{"compound": "CdIn2TeSSe2", "space_group": "P1", "method": "BLYP+D3(BJ)", "heat of formation [eV atom⁻¹]": -0.6}
{"compound": "ScYGe", "space_group": "P4/nmm", "method": "r2SCAN+SOC", "heat of formation [eV atom⁻¹]": -0.9}
{"compound": "ordered HgSe₀.₅Te₀.₅", "space_group": "Pmn2₁", "method": "r2SCAN", "heat of formation [eV atom⁻¹]": -0.2}
{"compound": "Sn₂CdI₆", "space_group": "C2/m", "method": "SCAN+rVV10", "heat of formation [eV atom⁻¹]": -0.8}